First-principles data

Q: What does DFT-PBE give for As-site O (next to 4 Al) in GaAlAsSb [No. 156] (12.5% O doping) (remark: doubtful)?
A: The net spin moment of the cell is 0.335 μB and the largest spin moment on one atom is 0.017 μB.

Q: What does DFT-PBE give for Bi-site Si in a sheet of bismuth telluride iodide (BiTeI) (+0.75% in-plane biaxial strain, 14.3% Si doping)?
A: The net spin moment of the cell is 1 μB and the largest spin moment on one atom is 0.184 μB.

Task: estimate the DFT-PBE result for O-site N (next to 3 Mg and 1 Zn) in ordered Mg0.5Zn0.5O [No. 156] (on 1 of 18 sublattice sites).
Answer: net spin moment of the cell 1 μB and largest spin moment on one atom 0.481 μB

Q: What does DFT-PBE give for S-site Cl (6-fold site) in copper chromium disulfide (CuCrS2) [No. 160] (on 1 of 14 sublattice sites) (remark: doubtful: the moment doesn't fit the electron count, so bands are partly filled on this k-mesh)?
A: The net spin moment of the cell is 21.48 μB and the largest spin moment on one atom is 2.963 μB.

Task: estimate the DFT-PBEsol result for a neutral vacancy on the B sublattice in dolomite-type BaB2TiO6 (30-atom supercell) (remark: doubtful: the moment doesn't fit the electron count, so bands are partly filled on this k-mesh).
Answer: net spin moment of the cell 2.873 μB and largest spin moment on one atom 0.553 μB

Q: What does DFT-PBE give for a neutral Fe vacancy in barium monoferrite (BaFe2S4) [I4/m] (28-atom cell)?
A: The net spin moment of the cell is 2 μB and the largest spin moment on one atom is 2.580 μB.

Task: estimate the r2SCAN+rVV10 result for Cr-site vanadium in lithium chromate (Li2CrO4) [No. 63] (25% V doping).
Answer: net spin moment of the cell 1 μB and largest spin moment on one atom 0.258 μB

Q: What does DFT-r2SCAN give for Mn-site Ag in Cs2MnTe2 [No. 15] (on 1 of 6 sublattice sites)?
A: The net spin moment of the cell is 4 μB and the largest spin moment on one atom is 4.347 μB.

Q: What does DFT (LDA) give for a neutral Ti antisite on the Ag site in BaAg2TiS4 [No. 23] (32-atom supercell) (remark: doubtful: the moment doesn't fit the electron count, so bands are partly filled on this k-mesh)?
A: The net spin moment of the cell is 2.838 μB and the largest spin moment on one atom is 0.898 μB.

Q: What does DFT-PBE give for Ge-site N in ordered Si0.5Ge0.5 [No. 62] (on 1 of 16 sublattice sites) (remark: doubtful)?
A: The net spin moment of the cell is 0.280 μB and the largest spin moment on one atom is 0.014 μB.

Task: estimate the DFT-PBEsol result for a neutral Nb vacancy in Li2TaNbO6 [R3] (40-atom cell).
Answer: net spin moment of the cell 5 μB and largest spin moment on one atom 0.846 μB

Task: estimate the DFT-r2SCAN result for O-site P (4-fold site) in InAlO3 [No. 194] (on 1 of 18 sublattice sites).
Answer: net spin moment of the cell 1.001 μB and largest spin moment on one atom 0.294 μB

Task: estimate the HSE03 result for a neutral single vacancy in diamond cubic silicon [No. 227] (54-atom supercell) (remark: doubtful).
Answer: net spin moment of the cell 2 μB

Task: estimate the RPBE result for Br-site Te in ordered Cs0.25K0.75Br [No. 229] (on 1 of 16 sublattice sites).
Answer: net spin moment of the cell 0.994 μB and largest spin moment on one atom 0.422 μB

Q: What does DFT-PBEsol give for a neutral Lu vacancy in LuAsO4 [I41/amd] (48-atom cell)?
A: The net spin moment of the cell is 3 μB and the largest spin moment on one atom is 0.198 μB.

Q: What does DFT-r2SCAN give for B-site Sn in a sheet of boron nitride (BN) (on 1 of 16 sublattice sites)?
A: The net spin moment of the cell is 1 μB and the largest spin moment on one atom is 0.292 μB.